First-principles data

As vacancy in the interfacial region between Al2O3 and the Ga-terminated GaAs(001) substrate, d = 1.7 Å into GaAs, measured from interface 1 (Al2O3 on the upper, cation-terminated (001) face of GaAs)
functional: HISS
remark: one site in one model; one charge is only metastable; the defect moves or rebonds away from this site; includes a wider rearrangement of the stack; the same calculation in HSE06 missed its lab check
E(-1/-2) − EV, with EV of GaAs: 2.42 eV